DFT results

Task: estimate the r2SCAN result for Na2NiTiO4 [P2/m, monoclinic].
Answer: magnetic moment per atom 0.00 μ_B/atom

Task: estimate the r²SCAN+rVV10 result for La10Te9 [R-3m, rhombohedral].
Answer: volume per atom 34.6 A^3/atom

Task: estimate the DD-r²SCANH with spin-orbit coupling result for yttrium(III) oxide [R-3c, rhombohedral].
Answer: theoretical bandgap 7.17 eV
In experiments on Y2O3 (cubic, Ia-3), the band gap is 5.6 eV.

Task: estimate the PBE0 result for BaPb2F6 [P-6, hexagonal].
Answer: theoretical lowest direct bandgap 6.37 eV and volumetric mass density 7.49 g cm⁻³

Q: What does HSE06 give for thallic sulfide [Cmc21, orthorhombic]?
A: The theoretical lowest direct bandgap is 1.31 eV.

Task: estimate the an optimally tuned hybrid (PBE-based) result for KBr2F [P4/mmm, tetragonal].
Answer: tuned short-range Hartree–Fock exchange fraction 43.7 % and spread Ω of the Wannier function used in the optimal tuning 1.55 Å²

Task: estimate the r2SCAN result for Al2SiCN2 [Cmc21, orthorhombic].
Answer: E_form -1.15 eV atom⁻¹

Task: estimate the r2SCAN result for lithium barium fluoride [P63/mmc, hexagonal].
Answer: volume per atom 12.7 A^3/atom